r²SCAN+rVV10 run on a free-standing (101) film of 8 cation layers cut from monoclinic (P21/c) HfO2, bare (remark: not checked against measurements) finished: effective coordination number in cation layer 1 (counted from the surface, mean of both faces) = 4.8, effective coordination number in cation layer 2 (counted from the surface, mean of both faces) = 5.9, effective coordination number in cation layer 3 (counted from the surface, mean of both faces) = 6.7, effective coordination number in cation layer 4 (counted from the surface, mean of both faces) = 6.6
r²SCAN+rVV10 run on a free-standing (010) film of 6 cation layers cut from monoclinic (P21/c) Hf0.5Zr0.5O2, Hf and Zr in alternate planes, with 2 NH3 taken up on each face per 27 Å² cell (remark: not checked against measurements; sensitive to the arrangement of H) finished: effective coordination number in cation layer 1 (counted from the face with the higher vacuum level) = 6.5, effective coordination number in cation layer 2 (counted from the face with the higher vacuum level) = 6.7, effective coordination number in cation layer 3 (counted from the face with the higher vacuum level) = 6.8, effective coordination number in cation layer 4 (counted from the face with the higher vacuum level) = 6.7, effective coordination number in cation layer 5 (counted from the face with the higher vacuum level) = 6.7, effective coordination number in cation layer 6 (counted from the face with the higher vacuum level) = 6.5
r²SCAN+rVV10 run on freestanding ZrO2 membrane with (010) faces and 6 cation layers, derived from the monoclinic P21/c polymorph, with 1 H2O taken up on each face per 27 Å² cell (remark: not checked against measurements; sensitive to the arrangement of H) finished: effective coordination number in cation layer 1 (counted from the face with the higher vacuum level) = 6.1, effective coordination number in cation layer 2 (counted from the face with the higher vacuum level) = 6.6, effective coordination number in cation layer 3 (counted from the face with the higher vacuum level) = 6.7, effective coordination number in cation layer 4 (counted from the face with the higher vacuum level) = 6.7, effective coordination number in cation layer 5 (counted from the face with the higher vacuum level) = 6.7, effective coordination number in cation layer 6 (counted from the face with the higher vacuum level) = 6.2